Computed values

1. a-HfO2 (6.7 OH/nm²), reaction [C6H6N]* + LaCp3 → C5H5* + [C6H6N]La(C5H5)2 (LaCp3 = tris(cyclopentadienyl)lanthanum) at a full inhibitor layer of aniline (bound by aniline + OH* → C6H6N* + H2O; 4.2 per nm²), 1.19 nm² cell: HSE06-D3(BJ)//r2SCAN+rVV10 (remark: not checked against measurements; one patch of a glass that a learned potential made) reaction energy (from the separated reactants to the adsorbed products) 0.39 eV, reaction energy (from the separated reactants to the separated products) 1.98 eV
2. clean TiN(100), reaction SiMe2(nOct)(NMe2) → C12H28NSi* + H* (by C-H scission, with the H going to the surface's N; SiMe2(nOct)(NMe2) = (dimethylamino)dimethyl(octyl)silane), 1.78 nm² cell: rev-vdW-DF2//r2SCAN+rVV10 (remark: not checked against measurements) reaction energy (from the separated reactants to the adsorbed products) -0.42 eV
3. clean tungsten (110) surface, reaction Hf(NMe2)4 → C8H23HfN4* + H* (by C-H scission; Hf(NMe2)4 = tetrakis(dimethylamido)hafnium) at a full inhibitor layer of (tert-butyl)(dimethylamino)dimethylsilane (bound by SiMe2(tBu)(NMe2) → SiC8H20N* + ½ H2; 2.0 per nm²), 1.48 nm² cell: rev-vdW-DF2//r2SCAN+rVV10 (remark: not checked against measurements; a product has no bond to the surface, and might desorb; the inhibitors move aside, over an unknown barrier) reaction energy (from the separated reactants to the adsorbed products) 1.47 eV
4. Mo(110), with half a layer of O in threefold hollows (2×1), reaction MoO2Cl2 → MoO2Cl* + Cl* at a full inhibitor layer of (dimethylamino)trimethylsilane (bound by SiMe3(NMe2) → SiC3H9* + C2H6N*; 1.1 per nm²), less one molecule per cell,, 1.82 nm² cell: rev-vdW-DF2//r2SCAN+rVV10 (remark: not checked against measurements) reaction energy (from the separated reactants to the adsorbed products) -2.23 eV
5. OCH3-functionalized α-cristobalite SiO2(101) (4.9 groups nm⁻²), reaction Ru(tmm)(CO)3 → Ru(tmm)(CO)2* + CO (Ru(tmm)(CO)3 = tricarbonyl(trimethylenemethane)ruthenium), 1.63 nm² cell: r2SCAN+rVV10 (remark: not checked against measurements) reaction energy (from the separated reactants to the adsorbed products) 0.96 eV, reaction energy (from the separated reactants to the separated products) 1.12 eV, desorption energy of the gaseous product 0.16 eV
6. clean platinum (111) surface, reaction C4H9S* → C4H8 + SH* at a full inhibitor layer of butanethiol (bound by BuSH → C4H9S* + ½ H2; 5.4 per nm²), 1.67 nm² cell: optB88-vdW//r2SCAN+rVV10 (remark: r2SCAN+rVV10 missed its lab check on layers' densities and losses; the reference surface relaxed to a lower form) reaction energy (to the separated products) 1.24 eV
7. clean copper (111) surface, reaction Hf(NMe2)4 → Hf(NMe2)3* + NMe2* (Hf(NMe2)4 = tetrakis(dimethylamido)hafnium) at a full inhibitor layer of isopropanol (bound by iPrOH → C3H7O* + ½ H2; 3.4 per nm²), 1.48 nm² cell: rev-vdW-DF2//r2SCAN+rVV10 (remark: not checked against measurements; the inhibitors move aside, over an unknown barrier) reaction energy (from the separated reactants to the adsorbed products) 1.55 eV
8. amorphous MoO3 with 4.1 OH per nm² (a model of molybdenum's native oxide), reaction O-H* + MoO2Cl2 → O-MoO2Cl* + HCl at a full inhibitor layer of pyridine (bound by pyridine → C5H4N* + H*; 2.0 per nm²), less one molecule per cell,, 1.46 nm² cell: r2SCAN+rVV10 (remark: not checked against measurements; one patch of a glass that a learned potential made) reaction energy (from the separated reactants to the separated products) -0.61 eV
9. clean ruthenium (0001) surface, reaction Ir(MeCp)(chd) → Ir(MeCp)* + chd* (Ir(MeCp)(chd) = (1,3-cyclohexadiene)(methylcyclopentadienyl)iridium), 1.01 nm² cell: rev-vdW-DF2//r2SCAN+rVV10 (remark: not checked against measurements) reaction energy (from the separated reactants to the adsorbed products, with the surface annealed) -3.75 eV
10. hydroxylated monoclinic ZrO2(-111), with 4.5 bridging OH per nm², reaction [C2H5O]* + Ru(tmm)(CO)3 → [C2H5O]Ru(tmm)(CO)2* + CO (Ru(tmm)(CO)3 = tricarbonyl(trimethylenemethane)ruthenium) at a full inhibitor layer of ethanol (bound by EtOH + OH* → C2H5O* + H2O; 4.5 per nm²), less one molecule per cell,, 1.33 nm² cell: HSE06-D3(BJ)//r2SCAN+rVV10 (remark: not checked against measurements) reaction energy (from the separated reactants to the adsorbed products) 0.77 eV, reaction energy (from the separated reactants to the separated products) 0.84 eV
11. H-terminated Ge(100)-(2×1), one H per surface dimer atom, reaction Si2H6 → SiH2(SiH3)* + H*, 1.28 nm² cell: HSE06-D3(BJ)//r2SCAN+rVV10 with a ωB97M-V cluster correction (remark: not checked against measurements) reaction energy (from the separated reactants to the adsorbed products) -0.39 eV
12. amorphous WO3 with an OH density of 4.1 nm⁻², as a model of native W oxide, reaction [C4H9O3P]H* + Hf(NMe2)4 → [C4H9O3P]Hf(NMe2)3* + HNMe2 (Hf(NMe2)4 = tetrakis(dimethylamido)hafnium) at a full inhibitor layer of butylphosphonic acid (bound by BuPO3H2 + OH* → PC4H10O3* + H2O; 1.4 per nm²), less one molecule per cell,, 1.46 nm² cell: optB88-vdW//r2SCAN+rVV10 (remark: not checked against measurements; its electronic state is in doubt; may be too low, as electrons probably enter the slab's coarsely sampled conduction band; one patch of a glass that a learned potential made) reaction energy (from the separated reactants to the adsorbed products) -3.09 eV
13. disordered RuO2 layer on Ru(0001), with 3.8 OH per nm² (a model of ruthenium's native oxide), reaction O-H* + MoO2Br2 → O-MoOBr2(OH)*, 1.57 nm² cell: RPBE//r2SCAN+rVV10 (remark: not checked against measurements; its electronic state is in doubt; one patch of a glass that a learned potential made; other bonds change too) reaction energy (from the separated reactants to the adsorbed products) 1.24 eV
14. a-Al2O3 (7.2 OH/nm²), reaction O-[C6H12BO2]* + MoCl5 → O-MoCl4* + [C6H12BO2]Cl at a full inhibitor layer of pinacolborane (bound by HBpin + H* → BC6H12O2* + H2; 2.7 per nm²), less one molecule per cell,, 1.11 nm² cell: optB88-vdW//r2SCAN+rVV10 (remark: not checked against measurements; one patch of a glass that a learned potential made; the slab has a lower form) reaction energy (from the separated reactants to the adsorbed products) -0.76 eV, reaction energy (from the separated reactants to the separated products) -0.01 eV
15. H-terminated Si(100)-(2×1), one H per surface dimer atom, reaction Si-H* + Hf(OiPr)4 → Si-Hf(OiPr)3* + iPrOH (Hf(OiPr)4 = tetraisopropoxohafnium), 2.36 nm² cell: HSE06-D3(BJ)//r2SCAN+rVV10 (remark: not checked against measurements) reaction energy (from the separated reactants to the adsorbed products) -0.22 eV, reaction energy (from the separated reactants to the separated products) 0.25 eV, desorption energy of the gaseous product 0.47 eV
16. a-Si3N4 with 4.3 NH2/nm² and 4.3 NH/nm², reaction [C6H5O]* + Hf(NMe2)4 → NMe2* + [C6H5O]Hf(NMe2)3 (Hf(NMe2)4 = tetrakis(dimethylamido)hafnium) at a full inhibitor layer of phenol (bound by phenol → C6H5O* + H*; 1.7 per nm²), 1.16 nm² cell: r2SCAN+rVV10 (remark: not checked against measurements; its edge-sharing tetrahedra may be unusually reactive; one patch of a glass that a learned potential made; the slab has a lower form) reaction energy (from the separated reactants to the adsorbed products) -0.92 eV, reaction energy (from the separated reactants to the separated products) -0.10 eV